First-principles data

| Crystal | Symmetry | Method | Result |
|---|---|---|---|
| V₆RhGe | Pm3̄ | r2SCAN | states at the Fermi level per eV per atom of its element (V 3d) 1.20; states at the Fermi level per eV per atom of its element (Rh 4d) 0.43; states at the Fermi level per eV per atom of its element (Ge 4s) 0.032; states at the Fermi level per eV per atom of its element (Ge 4p) 0.18 |
| SrAu2In | R-3m | r2SCAN | formation energy -0.63 eV per atom |